Task: estimate the r2SCAN+U+rVV10 result for Br<sub>2</sub>Cl<sub>2</sub>Mo in C2/m.
Answer: maximum spin moment within an atomic sphere 1.44 μ_B

Q: What does DFT-r2SCAN give for La<sub>2</sub>Pd<sub>2</sub>Y in P4/mbm?
A: The volume is 26.5 Å³/atom.

Task: estimate the r2SCAN+U result for RbCr(C2O4)2·2H2O in C2/m.
Answer: magnetic moment per atom 0.15 Bohr magnetons per atom

Q: What does r2SCAN+rVV10 give for CuUCl6 in C2/m?
A: The heat of formation is -1.66 eV atom⁻¹.